First-principles data

[DFT-r2SCAN] CoNb₁₅ (Cmmm, orthorhombic): N(E) within ~0.4 eV of E_F = 1.141 states/eV per atom
[DFT (LDA)] CrIrTiZn (F-43m, cubic), parallel spin configuration: N(E) within ~0.4 eV of E_F = 0.445 states/eV per atom, DOS spin polarization near E_F = -61.49 %, largest single-site spin moment (m_max) = 2.820 μ_B
[rVV10] C₁₂H₈N₂Te₄ (P-1, triclinic): N(E) within ~0.4 eV of E_F = 0.107 states/eV per atom, isotropic shear modulus μ (Hill approximation) = 10.21 GPa, Young's modulus (Voigt–Reuss–Hill average) = 26.54 GPa, ν_H = 0.299
[SCAN+rVV10] Bi₂Ge₃Se₃Te₃ (R3m, rhombohedral): N(E) within ~0.4 eV of E_F = 0.211 states/eV per atom